Computed values

PBE0-D3(BJ) predicts that the gas-phase reaction HfI(OMe)3 → Hf(OMe)3 + I has a d(Hf-I) to the leaving ligand in the reactant of 2.751 angstrom, a total Mayer-Wiberg bond order to the leaving ligand of 0.92, a relaxed force constant of the bond that breaks of 143 N/m, a QTAIM charge of the leaving ligand in the reactant of -0.65 e and an unrelaxed electronic dissociation energy of 422 kJ mol⁻¹.
transition-state theory on rev-vdW-DF2//r²SCAN+rVV10 predicts that Mo(CO)6 adsorbed on a full inhibitor layer of bis(dimethylamino)dimethylsilane (bound by SiMe2(NMe2)2 + H* → SiC4H12N* + C2H7N; 1.8 per nm²), less one molecule per cell, on amorphous Al2O3 with 7.2×10¹⁴ OH/cm² (cell footprint 1.11 nm², gas pressure set to 10 Pa) (remark: not checked against measurements; one patch of a glass that a learned potential made; the slab has a lower form; with estimated vibrations) has a base-10 logarithm of the equilibrium fractional coverage of the intact adsorbate at 250 °C, without reactions of -7.2.
HSE06 on r²SCAN geometries predicts that an In atom (neighbours O at 2.09, 2.10, 2.13, 2.25, 2.33 and 2.56 Å; nearest metal Zn at 3.21 Å; 3.46 Å from the defect) at interstitial H (charge 0; as H on metal; nearest metals Zn at 1.6 Å, Zn at 2.1 Å, Zn at 2.8 Å, Zn at 3.2 Å and In at 3.3 Å) in amorphous In-Ga-Zn oxide (In:Ga:Zn = 1:1:2) (remark: a learned potential made the glass; the structure isn't a minimum in HSE06; this method's Ga and In couplings were 30 to 70% too small in two measured radicals; the isotropic part lacks core polarization; this form is never the stable one in HSE06) has a ¹¹⁵In isotropic hyperfine coupling constant of -19.6 MHz, a ¹¹⁵In hyperfine interaction along the principal axis of weakest coupling of -19.3 MHz, a second-strongest principal hyperfine coupling to the indium-115 nucleus of -19.6 MHz and a strongest principal hyperfine coupling to the indium-115 nucleus of -19.8 MHz.
r²SCAN molecular dynamics gives the recoil ejection of NH from the surface of β-Si3N4(0001) surface with 6.0 NH2/nm² and 6.0 NH/nm² (single trajectory, recoil energy 11.26 eV, whole NH group kicked along the outward surface normal, 2 N–Si bonds to the surface, group's N atom 2.35 Å below the topmost atom, 1.50 nm² cell, 0 K) an E_kin,⊥(NH) at t = 71.56 fs of 0.27 eV, an E_kin,⊥(NH) at t = 98.56 fs of 0.29 eV and an E_kin,⊥(NH) at t = 124.04 fs of 0.29 eV.
one-shot HSE06 on r²SCAN+rVV10 orbitals and geometries gives a free-standing (100) film of 6 cation layers cut from antipolar orthorhombic (Pbca) HfO2 (indexed on a 10.0 × 5.2 × 5.0 Å cell, at +3% biaxial strain, bare) (remark: not checked against measurements; it may have no barrier to the lower form; only metastable; the k-mesh can miss a band edge) an electron affinity (EA) based on the bulk conduction band edge, averaged over the top and bottom surfaces of 2.89 eV.
ωB97M-V//ωB97X-D3(BJ) gives gaseous Os(OH)2 (name: dihydroxoosmium) (remark: not checked against measurements; a ground state's spin is unsure) an adiabatic ionisation energy of 8.11 eV.
HISS gives a Si vacancy complexed with substitutional Sn (v_{Si}–Sn_{Si}) in c-silicon (spin magnetic moments of 1 and 2 μB in charge states +1 and 0, respectively) (remark: it has rearranged away from the named sites; the spin is unsure; the carrier changes its orbital on the way; such barriers missed their lab check, and real ones can be far lower) a Marcus barrier for hole capture in charge state 0 of 0.09 eV.
ωB97M-V//ωB97X-D3(BJ) gives the gas-phase dissociation Ru(acac)(CO)⁺ → Ru(acac)⁺ + CO (acac: acetylacetonato) (remark: not checked against measurements) a 0 K dissociation energy of 1.68 eV.
r²SCAN + Boltzmann transport with a constant mean free path predicts that Zr5CuBi3 in P6_3/mcm, No. 193 (relaxed using the r2SCAN functional) (remark: this method missed its lab check; the bands' parts of the mean Hall coefficient nearly cancel, so unequal scattering could change even its sign; so anisotropic that a polycrystal's value can lie far from the mean) has a 295 K Hall concentration (unsigned, from the mean Hall coefficient) of 5.75 ×10²² cm⁻³ and a μ_H/λ at 295 K (mean free path λ in nm) of 0.447 cm²/Vs.
B2GP-PLYP-D3(BJ)//ωB97X-D3(BJ) gives gaseous FeF2(CO)4 (name: tetracarbonyldifluoroiron) (remark: not checked against measurements; a ground state's spin is unsure; spin-contaminated) a vertical EA of 1.31 eV and an adiabatic electron affinity (rearranged anion) of 2.69 eV.
r²SCAN-D4//ωB97X-D3(BJ) gives the gas-phase dissociative electron attachment e⁻ + Ir(C5Me5)(C2H4) → Ir(C2H4) + C5Me5⁻ (remark: not checked against measurements) a thermochemical threshold at 0 K of 2.83 eV.
RPBE//rev-vdW-DF2 predicts that an adlayer of IrCp on Ir(211) (lateral cell area: 1.82 nm²) (remark: not checked against measurements; a forced packing, past saturation) has an adsorbate formation energy averaged over the layer, 4.9 nm⁻², with chemical potentials set by Ir(s), CH4(g) and H2(g) of 7.15 eV.
r²SCAN+rVV10 gives the etch step *Co + *Br → CoBr(g) (the Co is an adatom, and takes Br from the terrace) on (0001) surface of cobalt carrying 1.2 Br per nm² on the terrace (A = 0.84 nm² per surface cell) (remark: not checked against measurements; the open-shell product is less sure) an energy of reaction with the products at infinite separation of 4.00 eV.
r²SCAN+rVV10//rev-vdW-DF2 predicts that the scission of surface-bound IrF into adsorbed Ir and F on the Si-terminated (011) plane of IrSi (Miller indices referred to axes with b < a < c) (remark: this method puts whole depositions too far uphill) has a reaction energy with each species adsorbed separately of -1.17 eV.
HSE06 on r²SCAN+rVV10 geometries predicts that C in place of N at the 180° domain wall on (21-30) in wurtzite AlN (an IDB* with a kink every 2½ cells, whose step moves those kinks, charge -1, one defect per 82 Å² of wall) (remark: not checked against measurements; uncorrected for its images' field, which can attract the wall) has a defect binding energy at the domain wall, where positive values favor binding of 0.010 eV and an unsigned energy difference of the defect between the two domains of 0.000 eV.
r²SCAN-D4/SMD//B3LYP-D4 gives the reaction of NH3 with the Si native oxide cluster model Si(OSiH3)3-H in water, breaking the Si–H bond (plus 3 explicit H2O, etchant conc. 1 M, proceeding associatively) (remark: this method missed its lab check) a free energy of activation ΔG_act (25 °C, max. rise from reactants or any prior minimum) of 110.3 kJ mol⁻¹ and a log10 of the per-bond transition state theory rate in s⁻¹ at 25 °C in 1 M etchant of -6.5.
ωB97M-V/SMD//B3LYP-D4 with no outer waters gives the aqueous equilibrium [Au(S2O3)(H2O)]⁻ + S2O3²⁻ ⇌ [Au(S2O3)2]³⁻ + H2O (ligand, in any protonation state: thiosulfate) (remark: this method missed its lab check; the method's mean absolute error on like measurements is 8.1 log units) a log₁₀ K_bind (25 °C) of 16.9 and a standard reaction Gibbs energy at 25 °C of -96.7 kJ mol⁻¹.
LDA on r²SCAN+rVV10 geometries gives an unsupported 2-cation-layer (111) slab cleaved from ferroelectric o-ZrO2 (Pca21) (c is the polar axis, no adsorbates, in-plane lattice allowed to relax, areas and surface polarity labels refer to the as-cut slab) (remark: not checked against measurements; the film left that phase as it relaxed, and what it became depends on the search) a slab energy in excess of the bulk crystal divided by the total area of both surfaces of 0.953 J m-2, a ΔE vs. bulk monoclinic (P21/c) of 720.7 meV per cation and an E_vac at the face with positive polarisation charge referenced to E_vac at the face with negative polarisation charge of -0.34 eV.
DFT-r2SCAN gives an ordered alloy with Fe substituting for 1 of 8 Al atoms in AlN (aluminum nitride) in P6_3mc, No. 186 (wurtzite, charge-neutral Al7FeN8 supercell, space group P3m1, uniaxial tension along [0001], other stress components relaxed) a deformation energy ΔE at 1% strain in tension of 1.0 meV atom⁻¹, a deformation energy ΔE at 2.5% strain in tension of 6.7 meV atom⁻¹, a deformation energy ΔE at 5% strain in tension of 27.2 meV atom⁻¹, a deformation energy ΔE at 7.5% strain in tension of 61.2 meV atom⁻¹, a deformation energy ΔE at 10% strain in tension of 107.4 meV atom⁻¹ and a deformation energy ΔE at 12.5% strain in tension of 163.7 meV atom⁻¹.
ωB97M-V/SMD//B3LYP-D4 predicts that the aqueous cleavage of the Ga-O bond of [Ga(OH)3-OSi(OH)3]⁻ (a cluster model of a silicate of Ga) by water (+3 explicit H2O, pure H2O, hydrolysis) (remark: this method missed its lab check; includes the metal's uptake of water; the metal may hold too few waters; forms with a further bridge, which can be much lower, were left out) has a ΔG(separated reactants → reactant complex) at 25 °C of -2.3 kJ mol⁻¹, a free energy barrier to Ga–O bond breaking measured from the isolated reactants at 25 °C of 70.5 kJ mol⁻¹ and a ΔG of the product complex vs. separated reactants (25 °C) of 11.5 kJ mol⁻¹.
r²SCAN with HSE06 band edges predicts that As-site Ge (Ge_{As}) in CuAu-ordered Ga0.5Al0.5As in P-4m2, No. 115 (chemically ordered alloy, elemental reservoirs (Δμ_i = 0 for all species)) (remark: not checked against measurements) has an E_form (E_F at midgap) of 1.36 eV and an equilibrium charge state for a mid-gap Fermi level of -1 e.
HSE06 ΔSCF on r²SCAN+rVV10 geometries predicts that a C atom (bonded to H, N and 2 C; one of 2 alike) of intact adsorbed SiH3(NiPr2) on clean a-InGaZnO4 slab (θ = 0.86 nm⁻²) (remark: not checked against measurements; one small patch, and a learned potential made the glass; partly dissociated, with a bond stretched by over 18%; at best metastable, as a reacted form is lower; a bond of the surface opens) has a core-level C 1s binding-energy shift (relative to C bonded to H, N and 2 C in gaseous SiH3(NiPr2)) of 0.71 eV.
RPBE//rev-vdW-DF2 gives SiHCl3 on Ni-terminated δ-Ni2Si(100), axes b < a < c (remark: the same calculation in rev-vdW-DF2 missed its lab check on binding energies; some starts fell apart, so it may be short-lived) a harmonic-oscillator adsorption free energy at 10 Pa, 200 °C of 0.62 eV, a harmonic-oscillator adsorption free energy at 10 Pa, 300 °C of 0.87 eV and a harmonic-oscillator adsorption free energy at 10 Pa, 400 °C of 1.12 eV.
PBE0-D3(BJ) predicts that the gas-phase reaction Ni(PF3)4 → Ni(PF3)3 + PF3 has a d(Ni-P) to the leaving ligand in the reactant of 2.074 angstrom, a total Mayer-Wiberg bond order to the leaving ligand of 0.51, a relaxed force constant of the bond that breaks of 203 N/m, a QTAIM charge of the leaving ligand in the reactant of 0.02 e and an unrelaxed electronic dissociation energy of 189 kJ mol⁻¹.